DFT results

Compound & Case & Theory & Remark & Bader charge on the attacked S atom [e] & net atomic charge of the leaving S from Bader analysis [e] & Bader charge of the molecule-derived O [e] & Partial charge (Bader) on the transferred H [e] \\
\hline
GeS$_2$ in non-crystalline form & reaction S-S + CH3OH → S-OCH3 + H-S of one molecule with one S-S bond, at one 2.06 Å bond picked for a low transition state, with the attacked S bonded to 1 S and 1 Ge, and the leaving S to 1 S and 1 Ge at an angle of 93° to the bond, with the molecule beside it, before it reacts & r2SCAN+rVV10 & a learned potential made the glass & -0.29 & -0.33 & -1.18 & 0.60 \\